{"compound": "Mg2HgTe3", "space_group": "P3m1, no. 156", "method": "PBE+D3(BJ)", "remark": "doubtful: it includes the strain energy of another functional's geometry", "formation energy from the elements [eV per atom]": -0.57}
{"compound": "MgGeSi2O6", "space_group": "R3", "method": "TPSS", "remark": "doubtful: it includes the strain energy of another functional's geometry", "formation energy from the elements [eV per atom]": -2.39}
{"compound": "HfSnO4", "space_group": "Pmn21", "method": "GGA-PBEsol", "formation energy from the elements [eV per atom]": -2.70}
{"compound": "RbScTa2O6", "space_group": "I-42m", "method": "GGA-PBEsol", "formation energy from the elements [eV per atom]": -2.63}
{"compound": "RuIr", "space_group": "P3m1", "method": "GGA-PBE", "remark": "doubtful: it includes the strain energy of another functional's geometry", "formation energy from the elements [eV per atom]": -0.01}
{"compound": "ZrMgO3", "space_group": "P4mm, no. 99", "method": "r²SCAN", "formation energy from the elements [eV per atom]": -3.02}
{"compound": "GeSi4C4Sn", "space_group": "P3m1, no. 156", "method": "GGA-PBEsol", "remark": "doubtful: it includes the strain energy of another functional's geometry", "formation energy from the elements [eV per atom]": 0.28}
{"compound": "Ru2Sr3O7", "space_group": "I4/mmm, no. 139", "method": "optB88-vdW", "remark": "doubtful: it includes the strain energy of another functional's geometry", "formation energy from the elements [eV per atom]": -2.30}
{"compound": "SnIn2CdO6", "space_group": "P-6m2, no. 187", "method": "DFT-LDA", "formation energy from the elements [eV per atom]": -1.47}
{"compound": "NaSb", "space_group": "Fm-3m, no. 225", "observed": "NaSb (monoclinic, P21/c): formation enthalpy -15.8 kcal/mol (298 K)", "method": "MS2", "remark": "doubtful: it includes the strain energy of another functional's geometry", "formation energy from the elements [eV per atom]": 0.31}
{"compound": "KHP2O6", "space_group": "R32, no. 155", "method": "GGA-PBEsol", "formation energy from the elements [eV per atom]": -1.13}
{"compound": "LiMg14Sn", "space_group": "Amm2", "method": "PET-OMat-S (machine-learned potential)", "formation energy from the elements [eV per atom]": -0.05}
{"compound": "α-SnCsI3", "method": "r²SCAN", "formation energy from the elements [eV per atom]": -1.19}
{"compound": "Sr2HfTiO6", "space_group": "Amm2", "method": "GGA-PBE", "remark": "doubtful: it includes the strain energy of another functional's geometry", "formation energy from the elements [eV per atom]": -3.25}
{"compound": "Al3Cu2Ni", "space_group": "Fmm2, no. 42", "method": "GGA-PBE", "remark": "doubtful: it includes the strain energy of another functional's geometry", "formation energy from the elements [eV per atom]": -0.15}
{"compound": "Zr2Pt2Te3Se5", "system": "sheet", "method": "PET-OMat-S (machine-learned potential)", "formation energy from the elements [eV per atom]": -0.70}